First-principles data

- HfTiN2 (space group P4/nmm): DFT-PBE theoretical density 9.748 g/cc, average distance from each atom to its closest neighbor 2.119 Å, length of lattice vector a 3.132 Å, unit-cell parameter c 8.835 Å, avg. NN distance at the Ti site (6 neighbors) 2.201 Å
- Au3InSe2 (space group Pmma): DFT-PBEsol theoretical density 8.838 g/cc, average distance from each atom to its closest neighbor 2.511 Å, length of lattice vector a 10.11 Å, b 5.570 Å, unit-cell parameter c 5.762 Å, mean first-shell distance ⟨R⟩ for the Se site 2.474 Å
- ZrSi3C2Ge2 (space group P3m1): rev-vdW-DF2 theoretical density 4.706 g/cc, average distance from each atom to its closest neighbor 2.118 Å, length of lattice vector a 3.216 Å, unit-cell parameter c 13.59 Å, mean first-shell distance ⟨R⟩ for the Zr site 2.255 Å
- Se (space group Pm-3m): DFT-PBEsol theoretical density 6.086 g/cc, average distance from each atom to its closest neighbor 2.783 Å, length of lattice vector a 2.783 Å, avg. NN distance at the Se site (6 neighbors) 2.783 Å; vs measured: Se (gray (metallic), hexagonal, P3121): density 4.81 g/cm³ (293 K)
- SnAs2Se2Te2 (space group R3m): rev-vdW-DF2 theoretical density 6.083 g/cc, average distance from each atom to its closest neighbor 2.819 Å, length of lattice vector a 4.075 Å, unit-cell parameter c 38.81 Å, avg. NN distance at the As site (6 neighbors) 2.902 Å
- thallium gallium telluride (space group P4/mmm): DFT-PBEsol theoretical density 7.812 g/cc, average distance from each atom to its closest neighbor 3.139 Å, length of lattice vector a 5.987 Å, unit-cell parameter c 3.139 Å, avg. NN distance at the Tl site (6 neighbors) 3.300 Å
- Sc3BN4 (space group R-3m): DFT-PBE theoretical density 4.199 g/cc, average distance from each atom to its closest neighbor 2.131 Å, length of lattice vector a 3.071 Å, unit-cell parameter c 29.30 Å, avg. NN distance at the B site (6 neighbors) 2.010 Å
- niobium ditelluride (space group Pa-3): DFT-PBEsol theoretical density 7.414 g/cc, average distance from each atom to its closest neighbor 2.789 Å, length of lattice vector a 6.781 Å, avg. NN distance at the Nb site (6 neighbors) 2.789 Å; vs measured: NbTe2 (C2/m): density 7.6 g/cm³